{"formula": "hafnium silicate (HfSiO4)", "sg": "No. 141", "case": "vacancy-fluorine pair (V_Hf–F_O)", "xc": "HSE", "remark": "F_O–v_Hf(-5) has rearranged away from the named sites; the host may rearrange around F_O–v_Hf(-5); F_O–v_Hf(-5) may not be converged; the host may rearrange around F_O(-1); v_Hf(-4) may not be converged", "binding energy of the complex (F_O[-1] + V_Hf[-4] -> (F_O–V_Hf)[-5], energy cost of separating the pair) [eV]": -0.45}
{"formula": "ordered Mg0.75Zn0.25Se", "sg": "No. 215", "case": "lithium-for-zinc substitution", "xc": "DD-RSH-CAM", "remark": "further charges may be stable", "(+1/-1) transition level above the valence band [eV]": 0.86, "(+1/-1) transition level below the conduction band [eV]": 3.26}
{"formula": "Cu3Sn", "sg": "No. 194", "case": "(10-11) surface plane, outermost layer 2 Cu, subsurface CuSn", "xc": "r²SCAN", "surface energy [J/m^2]": 1.1}
{"formula": "CeAu4Si2", "sg": "No. 65", "case": "(110) surface plane, outermost layer a half-occupied layer of Ce, subsurface Au", "xc": "r²SCAN", "local magnetic moment of the topmost Ce atoms [μ_B]": 1.08}
{"formula": "α-quartz GeO2", "sg": "P3121", "case": "interstitial H", "xc": "HSE", "remark": "the host may rearrange around H_i(-1)", "(+1/-1) transition level above the valence band [eV]": 4.79, "(+1/-1) transition level below the conduction band [eV]": 0.68}
{"formula": "fluorite-type calcium fluoride", "case": "neutral fluorine vacancy, neutral charge state, unpaired electrons: 1", "xc": "CCSD(T) embedded in RPA+", "remark": "not checked against measurements", "E_form vs. ½ F2(g) [eV]": 7.28}
{"formula": "ZnAlSbTe", "sg": "R3m", "case": "In on Zn's site, in the growth that favours it most", "xc": "r²SCAN+rVV10 with HSE06 band edges", "E_f(q = +1, E_F = E_VBM) [eV]": -0.45, "E_f(q = -1, E_F = E_VBM) [eV]": 2.63}
{"formula": "molybdenite (molybdenum disulfide)", "sg": "No. 194", "case": "oxygen-chlorine pair (O_S–Cl_S)", "xc": "HSE", "total magnetic moment in charge state +1 [μ_B]": 0, "total magnetic moment in charge state 0 [μ_B]": 1}
{"formula": "LiRhIn2", "sg": "Fm-3m", "case": "(100) surface, ending in LiRh over 2 In and, on the other side, ending in 2 In over LiRh", "xc": "r²SCAN", "average surface energy [J/m^2]": 1.28, "isotropic part of the mean tensile surface stress [N/m]": 0.9}
{"formula": "alpha-alumina", "sg": "No. 167", "case": "copper-lanthanum pair (Cu_i–La_Al)", "xc": "HSE", "remark": "La_Al–Cu_i(+2) is lower with its parts further apart", "binding energy of the complex (La_Al[0] + Cu_i[+2] -> (La_Al–Cu_i)[+2], energy cost of separating the pair) [eV]": 0.24}
{"formula": "Heusler LuPd2In", "case": "(111) surface plane, outermost layer a half-occupied layer of In, subsurface Pd", "xc": "r²SCAN", "surface energy [J/m^2]": 1.5}
{"formula": "Ba2ZnTeO6", "sg": "Fm-3m", "case": "(110) surface, ending in 2 O over Ba2ZnTeO2, from the bulk band edges", "xc": "HSE", "valence band maximum below the vacuum level [eV]": 7.3}
{"formula": "V2SiO4", "sg": "No. 62", "case": "(110) surface plane, outermost layer 2 O, subsurface SiO, from the bulk band edges", "xc": "r²SCAN+U", "E_vac − E_CBM [eV]": 2.6}
{"formula": "ZrB12", "sg": "Fm-3m", "case": "neutral Zr vacancy, Zr-rich", "xc": "r²SCAN", "formation energy of the unrelaxed defect [eV]": 5.12, "ΔM_net [μ_B]": 0.0}
{"formula": "AlB2-type yttrium diboride", "case": "dilute barium-for-yttrium substitution", "xc": "r²SCAN", "remark": "with a chemical potential of -0.08 eV for the replaced atom", "enthalpy of solution from the pure element [eV]": 4.86}
{"formula": "Si2(CN2)N2", "sg": "No. 41", "case": "germanium-for-carbon substitution", "xc": "DD-RSH-CAM", "zero-phonon line energy E_ZPL for capture of a hole by the defect with charge -1 [eV]": 3.73, "Franck–Condon relaxation energy on hole trapping by the -1 charge state [eV]": 1.17, "⟨ħω⟩ (h⁺ capture, initial q = -1) [meV]": 74, "classical activation barrier to radiationless hole capture at a centre of charge -1 [eV]": 1.39, "PL peak position for radiative hole capture by the -1 charge state [eV]": 2.56, "photoluminescence linewidth at 300 K for recombination of a valence-band hole with the defect in charge state -1 [eV]": 0.74}
{"formula": "Sb2F13", "sg": "No. 2", "case": "(132) surface plane, outermost layer F (out of Sb2F9), subsurface a half-occupied layer of F, Sb2F8 (out of Sb2F9), a half-occupied layer of F and 2 F", "xc": "r²SCAN+rVV10", "remark": "The work function lies outside the usual range, so it may be wrong", "vacuum work function [eV]": 10.9}
{"formula": "V6O13", "sg": "Fmmm", "case": "(115) surface, ending in O (out of 5 O) over 4 O (out of 5 O) and V", "xc": "r²SCAN", "local magnetic moment of the topmost V atoms [μ_B]": 0.07}
{"formula": "La3AgSiS7", "sg": "No. 173", "case": "fluorine-for-sulfur substitution, Wyckoff 6c, x = 0.12, y = 0.59, z = 0.77", "xc": "r²SCAN with HSE06 band edges", "(+1/-1) transition level above the valence band [eV]": 2.39, "(+1/-1) transition level below the conduction band [eV]": 0.41}
{"formula": "ZrMnRh2", "sg": "No. 123", "case": "(001) surface plane, outermost layer a half-occupied layer of ZrMn, subsurface 2 Rh", "xc": "r²SCAN", "local magnetic moment of the topmost Mn atoms [μ_B]": 4.19, "local magnetic moment of the topmost Rh atoms [μ_B]": 0.32}
{"formula": "yttrium oxyfluoride (YOF)", "sg": "No. 62", "case": "carbon-for-oxygen substitution", "xc": "r²SCAN with HSE06 band edges", "E_ZPL (electron capture, initial charge +4) [eV]": 3.88, "Franck–Condon relaxation energy on electron trapping by the +4 charge state [eV]": 1.61, "average phonon energy for electron capture in charge state +4 [meV]": 87, "classical electron capture barrier ΔE_b (initial charge +4) [eV]": 0.80, "E_em (radiative e⁻ capture, initial charge +4) [eV]": 2.27, "PL band width W(300 K) for electron capture by the +4 state [eV]": 0.91}
{"formula": "rocksalt magnesium oxide", "case": "diffusion of magnesium-site aluminum via magnesium vacancies, 1- charge state", "xc": "r²SCAN", "migration barrier for 3D diffusion [eV]": 2.20, "energy of the highest saddle point for an impurity jump [eV]": 2.20}
{"formula": "TbAu2In", "sg": "Fm-3m", "case": "neutral In vacancy, In-rich", "xc": "r²SCAN", "formation energy of the unrelaxed defect [eV]": 1.87}
{"formula": "HfZrO4", "sg": "Pc", "case": "Al on Hf's site next to La on Zr's site, an ordered alloy", "xc": "r²SCAN", "remark": "Al_Hf–La_Zr(0) can rearrange into a lower defect; the host may rearrange around Al_Hf–La_Zr(0); Al_Hf–La_Zr can rearrange into a lower defect", "(0/-2) transition level above the valence band [eV]": 0.73}
{"formula": "GaP2O6F", "sg": "No. 15", "case": "(021) surface plane, outermost layer O, subsurface PO2F, from the bulk band edges", "xc": "r²SCAN", "E_vac − E_CBM [eV]": 4.2}
{"formula": "3R-silver nickelate", "xc": "r²SCAN", "magnetization M [μB/atom]": 0.2}
{"formula": "BaSi6ON8", "sg": "No. 44", "case": "manganese-for-silicon substitution, Wyckoff 8e, x = 0.2, y = 0.34, z = 0.97", "xc": "r²SCAN with HSE06 band edges", "zero-phonon line energy E_ZPL for capture of a hole by the defect with charge -2 [eV]": 3.13, "Franck–Condon relaxation energy on hole trapping by the -2 charge state [eV]": 0.99, "⟨ħω⟩ (h⁺ capture, initial q = -2) [meV]": 72, "lower bound on the Huang–Rhys factor S for hole capture in charge state -2": 13.8, "classical activation barrier to radiationless hole capture at a centre of charge -2 [eV]": 1.14, "PL peak position for radiative hole capture by the -2 charge state [eV]": 2.13}
{"formula": "ferroelectric orthorhombic hafnium oxide", "case": "tantalum-strontium pair (Ta_Hf–Sr_Hf)", "xc": "HSE", "remark": "Sr_Hf–Ta_Hf(-7) may not be converged; some electrons of Sr_Hf–Ta_Hf(-7) may be the host's own; shallow levels aren't counted", "most negative stable charge state [e]": -7}
{"formula": "Zn0.75Be0.25SiN2", "sg": "No. 33", "case": "random substitutional alloy", "xc": "HSE", "bandgap calculated with spin–orbit coupling (SOC) [eV]": 5.39, "computed E_g (direct) [eV]": 5.63, "computed E_g bowing factor [eV]": 1.50}
{"formula": "cadmium silicon phosphide (CdSiP2)", "sg": "No. 122", "case": "(110) surface plane, outermost layer P, subsurface CdSi, from the bulk band edges", "xc": "HSE", "valence band maximum below the vacuum level [eV]": 5.8}
{"formula": "α-tantalum hemicarbide", "sg": "No. 164", "case": "dilute niobium-for-tantalum substitution", "xc": "r²SCAN", "dissolution enthalpy under solute-saturated conditions [eV]": 0.01, "misfit volume ΔV [Å³ per solute atom]": 0.2}
{"formula": "BaSrHfSnO6", "sg": "F-43m", "case": "(110) surface, ending in half a plane of O over BaSrHfSnO2", "xc": "r²SCAN", "surface energy [J/m^2]": 1.4}